Computed values

baddeleyite-type hafnium dioxide, calcium–niobium complex (Ca_Hf–Nb_Hf), charge -2, spin 1/2, about C1 symmetry, nucleus: Hf with 7 O at 2.06 to 2.26 Å, 3.44 Å from the atom with the most spin | PBEsol on HSE06 geometries (remark: hardly checked against measurements for such a metal; the isotropic part lacks core polarization) | A_iso(¹⁷⁷Hf) 12.3 MHz | ¹⁷⁷Hf anisotropic hyperfine parameter b (A∥ = a + 2b) -0.23 MHz